Calculated properties

third intermediate in the aqueous cleavage of the Si-O bond of SiF3-OAs(OH)2 (a cluster model of arsenic-doped oxide) by water, 3 further explicit waters, in pure water, associative path; at this point: adduct by ωB97M-V/SMD//B3LYP-D4 → Si-O Wiberg bond order (bond to the leaving group) 0.57, intrinsic atomic orbital charge on the central Si 2.01 e, intrinsic atomic orbital charge on the leaving O -0.80 e
second intermediate in the aqueous cleavage of the Si-O bond of SiF2-O in the ring SiF2O(SiH2O)4 (a cluster model of SiO2) by water (helped by H3PO4), 3 further explicit waters, etchant at 1 mol/L, associative path; at this point: adduct by ωB97M-V/SMD//B3LYP-D4 → Si-O Wiberg bond order (bond to the leaving group) 0.39, intrinsic atomic orbital charge on the central Si 1.99 e, intrinsic atomic orbital charge on the leaving O -0.85 e
fourth transition state in the aqueous cleavage of the Si-O bond of Si(OH)3-OSiH3 (a cluster model of SiO2) by water (helped by HF), 3 further explicit waters, etchant at 1 mol/L, associative path; at this point: Si-O breaks by ωB97M-V/SMD//B3LYP-D4 → Si-O Wiberg bond order (bond to the leaving group) 0.24, intrinsic atomic orbital charge on the central Si 1.90 e, intrinsic atomic orbital charge on the leaving O -0.87 e
second transition state in the aqueous cleavage of the Si-O bond of SiH2(OH)-OSiH3 (a cluster model of hydrogen silsesquioxane) by OH⁻, 3 further explicit waters, etchant at 1 mol/L, associative path; at this point: Si-O breaks by ωB97M-V/SMD//B3LYP-D4 → Si-O Wiberg bond order (bond to the leaving group) 0.19, intrinsic atomic orbital charge on the central Si 1.37 e, intrinsic atomic orbital charge on the leaving O -1.03 e
the second intermediate in the aqueous cleavage of the Si-O bond of SiF3-OSi(OH)3 (a cluster model of SiO2) by HF, 3 further explicit waters, etchant at 1 mol/L, associative path; at this point: adduct by ωB97M-V/SMD//B3LYP-D4 → Si-O Wiberg bond order (bond to the leaving group) 0.58, intrinsic atomic orbital charge on the central Si 1.98 e, intrinsic atomic orbital charge on the leaving O -1.04 e
second intermediate in the aqueous cleavage of the Si-O bond of Si(OH)3-OB(OH)2 (a cluster model of borosilicate glass) by water (helped by H3PO4), 3 further explicit waters, etchant at 1 mol/L, associative path; at this point: adduct by ωB97M-V/SMD//B3LYP-D4 → Si-O Wiberg bond order (bond to the leaving group) 0.47, intrinsic atomic orbital charge on the central Si 1.88 e, intrinsic atomic orbital charge on the leaving O -0.83 e
the first transition state in the aqueous cleavage of the Si-O bond of Si(OSiH3)2(OH)-OSiH3 (a cluster model of SiO2) by two HF, 3 further explicit waters, etchant at 1 mol/L, its parts already together, associative path; at this point: Si-F forms by ωB97M-V/SMD//B3LYP-D4 → Si-O Wiberg bond order (bond to the leaving group) 0.60, intrinsic atomic orbital charge on the central Si 1.90 e, intrinsic atomic orbital charge on the leaving O -1.01 e, Si-F Wiberg bond order (forming bond) 0.26
second transition state in the aqueous cleavage of the Si-O bond of Si(OH)3-OSn(OH)3 (a cluster model of a silicate of Sn) by OH⁻, 3 further explicit waters, etchant at 1 mol/L, associative path; at this point: Si-O breaks by ωB97M-V/SMD//B3LYP-D4 → Si-O Wiberg bond order (bond to the leaving group) 0.25, intrinsic atomic orbital charge on the central Si 1.88 e, intrinsic atomic orbital charge on the leaving O -0.89 e
the intermediate in the aqueous cleavage of the Si-O bond of Si(OSiH3)2(OH)-OSiH3 (a cluster model of SiO2) by water (helped by NH3), 3 further explicit waters, etchant at 1 mol/L, associative path; at this point: adduct by ωB97M-V/SMD//B3LYP-D4 → Si-O Wiberg bond order (bond to the leaving group) 0.50, intrinsic atomic orbital charge on the central Si 1.85 e, intrinsic atomic orbital charge on the leaving O -1.02 e
the transition state in the aqueous cleavage of the Si-O bond of Si(CH3)2(OH)-OH (a cluster model of a low-k organosilicate) by HF with H3O⁺, 3 further explicit waters, etchant at 1 mol/L, its parts already together, direct path with no adduct; at this point: Si-F forms, Si-O breaks and 3 H transfers by ωB97M-V/SMD//B3LYP-D4 → Si-O Wiberg bond order (bond to the leaving group) 0.49, intrinsic atomic orbital charge on the central Si 1.70 e, intrinsic atomic orbital charge on the leaving O -0.71 e, Si-F Wiberg bond order (forming bond) 0.17
the first transition state in the aqueous cleavage of the Si-O bond of Si(OH)3-OTi(OH)3 (a cluster model of a silicate of Ti) by water (helped by H3PO4), 3 further explicit waters, etchant at 1 mol/L, associative path; at this point: Si-O forms by ωB97M-V/SMD//B3LYP-D4 → Si-O Wiberg bond order (bond to the leaving group) 0.65, intrinsic atomic orbital charge on the central Si 1.89 e, intrinsic atomic orbital charge on the leaving O -0.85 e, Si-O Wiberg bond order (forming bond) 0.20
first transition state in the aqueous cleavage of the Si-O bond of Si(NHSiH3)2(OH)-OSiH3 (a cluster model of silicon oxynitride) by water, 3 further explicit waters, in pure water, associative path; at this point: Si-O forms and 2 H transfers by ωB97M-V/SMD//B3LYP-D4 → Si-O Wiberg bond order (bond to the leaving group) 0.51, intrinsic atomic orbital charge on the central Si 1.77 e, intrinsic atomic orbital charge on the leaving O -1.02 e, Si-O Wiberg bond order (forming bond) 0.50
third intermediate in the aqueous cleavage of the Si-O bond of Si(OH)F2-OSiH3 (a cluster model of SiO2) by acid hydrolysis with H3O⁺, 3 further explicit waters, etchant at 1 mol/L, associative path; at this point: adduct by ωB97M-V/SMD//B3LYP-D4 → Si-O Wiberg bond order (bond to the leaving group) 0.39, intrinsic atomic orbital charge on the central Si 1.99 e, intrinsic atomic orbital charge on the leaving O -0.83 e
first intermediate in the cleavage of the Si–O bond of the SiO2 cluster model SiF3-OSi(OSiH3)3 by OH⁻ in water, 3 further explicit waters, etchant at 1 mol/L, associative path; at this point: adduct by ωB97M-V/SMD//B3LYP-D4 → Si-O Wiberg bond order (bond to the leaving group) 0.66, intrinsic atomic orbital charge on the central Si 1.99 e, intrinsic atomic orbital charge on the leaving O -1.02 e
the first intermediate in the aqueous cleavage of the Si-O bond of Si(OH)3-OSiH3 (a cluster model of SiO2) by HF2⁻ with NH4⁺, 3 further explicit waters, etchant at 1 mol/L, its parts already together, associative path; at this point: adduct by ωB97M-V/SMD//B3LYP-D4 → Si-O Wiberg bond order (bond to the leaving group) 0.53, intrinsic atomic orbital charge on the central Si 1.90 e, intrinsic atomic orbital charge on the leaving O -1.02 e, Si-F Wiberg bond order (new bond) 0.48
first transition state in the aqueous cleavage of the Si-O bond of SiF2-O in the ring SiF2O(SiH2O)2 (a cluster model of strained SiO2) by water, 3 further explicit waters, in pure water, associative path; at this point: Si-O forms by ωB97M-V/SMD//B3LYP-D4 → Si-O Wiberg bond order (bond to the leaving group) 0.70, intrinsic atomic orbital charge on the central Si 2.01 e, intrinsic atomic orbital charge on the leaving O -1.01 e, Si-O Wiberg bond order (forming bond) 0.22
intermediate in the aqueous cleavage of the Si-O bond of Si(OH)-O at a bridgehead of the cage Si(OSiH2O)3SiH (a cluster model of SiO2) by F⁻, 3 further explicit waters, etchant at 1 mol/L, associative path; at this point: adduct by ωB97M-V/SMD//B3LYP-D4 → Si-O Wiberg bond order (bond to the leaving group) 0.51, intrinsic atomic orbital charge on the central Si 1.90 e, intrinsic atomic orbital charge on the leaving O -1.01 e, Si-F Wiberg bond order (new bond) 0.49
first transition state in the aqueous cleavage of the Si-O bond of Si(CH2NH2)(OH)2-OSiH3 (a cluster model of a low-k film or a silane's monolayer) by OH⁻, 3 further explicit waters, etchant at 1 mol/L, associative path; at this point: Si-O forms and H transfer by ωB97M-V/SMD//B3LYP-D4 → Si-O Wiberg bond order (bond to the leaving group) 0.63, intrinsic atomic orbital charge on the central Si 1.78 e, intrinsic atomic orbital charge on the leaving O -1.03 e, Si-O Wiberg bond order (forming bond) 0.22
the third transition state in the aqueous cleavage of the Si-O bond of Si(OSiH3)(OH)2-OSiH3 (a cluster model of SiO2) by HF, 6 further explicit waters, etchant at 1 mol/L, associative path; at this point: Si-O breaks by ωB97M-V/SMD//B3LYP-D4 → Si-O Wiberg bond order (bond to the leaving group) 0.22, intrinsic atomic orbital charge on the central Si 1.94 e, intrinsic atomic orbital charge on the leaving O -0.88 e
second intermediate in the aqueous cleavage of the Si-O bond of Si(OSiH3)2(OH)-OH (a cluster model of SiO2) by HF with H3O⁺, 3 further explicit waters, etchant at 1 mol/L, its parts already together, associative path; at this point: adduct by ωB97M-V/SMD//B3LYP-D4 → Si-O Wiberg bond order (bond to the leaving group) 0.74, intrinsic atomic orbital charge on the central Si 1.93 e, intrinsic atomic orbital charge on the leaving O -0.91 e, Si-F Wiberg bond order (new bond) 0.52
first transition state in the aqueous cleavage of the Si-O bond of Si(OH)2F-OSi(OH)3 (a cluster model of SiO2) by water (helped by acetic acid), 3 further explicit waters, etchant at 1 mol/L, associative path; at this point: Si-O forms by ωB97M-V/SMD//B3LYP-D4 → Si-O Wiberg bond order (bond to the leaving group) 0.73, intrinsic atomic orbital charge on the central Si 1.96 e, intrinsic atomic orbital charge on the leaving O -1.02 e, Si-O Wiberg bond order (forming bond) 0.20
the third intermediate in the aqueous cleavage of the Si-O bond of Si(OSiH3)2(OH)-OH (a cluster model of SiO2) by HF with H3O⁺, 3 further explicit waters, etchant at 1 mol/L, its parts already together, associative path; at this point: adduct by ωB97M-V/SMD//B3LYP-D4 → Si-O Wiberg bond order (bond to the leaving group) 0.58, intrinsic atomic orbital charge on the central Si 1.94 e, intrinsic atomic orbital charge on the leaving O -0.74 e, Si-F Wiberg bond order (new bond) 0.53
transition state 3 of the Si(OSiH3)(OH)2-OH + HF2⁻ reaction in water (Si–O scission pathway, cluster model of SiO2), 3 further explicit waters, etchant at 1 mol/L, associative path; at this point: Si-O breaks by ωB97M-V/SMD//B3LYP-D4 → Si-O Wiberg bond order (bond to the leaving group) 0.23, intrinsic atomic orbital charge on the central Si 1.94 e, intrinsic atomic orbital charge on the leaving O -0.76 e
TS1 structure on the aqueous-phase pathway for Si–O scission of Si(OSiH3)2(OH)-OSiH3 (a molecular model of SiO2) by the H2F3⁻ anion, 3 further explicit waters, etchant at 1 mol/L, associative path; at this point: Si-F forms and 2 H transfers by ωB97M-V/SMD//B3LYP-D4 → Si-O Wiberg bond order (bond to the leaving group) 0.60, intrinsic atomic orbital charge on the central Si 1.89 e, intrinsic atomic orbital charge on the leaving O -1.01 e, Si-F Wiberg bond order (forming bond) 0.24